{"compound": "gaseous OsCp2⁺", "system": "doublet, cation of: bis(cyclopentadienyl)osmium", "method": "ωB97X-D3(BJ)", "shortest Os-C distance (center to ligand) [Å]": 2.181, "longest Os-C distance (center to ligand) [Å]": 2.275, "Cp-Os-Cp angle [degrees]": 180}